crystal, space group, theory, result
Ca2MgZn4Ga3, P-4m2, DFT (r2SCAN), mean Ca Bader volume 14.8 Å3; mean Mg Bader volume 7.3 Å3; mean Zn Bader volume 21.9 Å3; mean Ga Bader volume 23.5 Å3
Ba2Pd6CuSi, C2/m, DFT (r2SCAN), mean Ba Bader volume 25.5 Å3; mean Pd Bader volume 21.6 Å3; mean Cu Bader volume 16.3 Å3; mean Si Bader volume 12.8 Å3
tetragonal ScPS, P4/nmm, DFT (r2SCAN), mean Sc Bader volume 9.8 Å3; mean P Bader volume 18.1 Å3; mean S Bader volume 22.0 Å3
Cs2RbIrBr6, Fm-3m, r2SCAN+rVV10, mean Cs Bader volume 42.1 Å3; mean Rb Bader volume 25.1 Å3; mean Ir Bader volume 16.2 Å3; mean Br Bader volume 38.6 Å3
BaSrAuZn, Amm2, DFT (r2SCAN), mean Ba Bader volume 32.9 Å3; mean Sr Bader volume 24.3 Å3; mean Au Bader volume 41.3 Å3; mean Zn Bader volume 31.9 Å3
Ca6Au5P, Immm, DFT (r2SCAN), mean Ca Bader volume 13.7 Å3; mean Au Bader volume 32.5 Å3; mean P Bader volume 33.1 Å3
monoclinic MnPd8As2, Cm, DFT (r2SCAN), mean Mn Bader volume 11.8 Å3; mean Pd Bader volume 16.2 Å3; mean As Bader volume 14.2 Å3
hexagonal Ba5Rh3, P63/mcm, DFT (r2SCAN), mean Ba Bader volume 29.8 Å3; mean Rh Bader volume 36.0 Å3